{"formula": "Sc-Ni-Zn compound ScNiZn4", "sg": "P-6m2", "xc": "MACE-MPA-0 (machine-learned potential)", "bulk modulus [GPa]": 103}
{"formula": "GaAl2As2Sb", "sg": "Pm", "xc": "MACE-MPA-0 (machine-learned potential)", "bulk modulus [GPa]": 64}
{"formula": "ordered SrSi1.5Ge0.5", "sg": "Pmm2", "xc": "PET-OMat-S (machine-learned potential)", "bulk modulus [GPa]": 43}
{"formula": "Ta-Mo compound Ta5Mo", "sg": "C2/m", "xc": "PET-OMat-S (machine-learned potential)", "bulk modulus [GPa]": 196}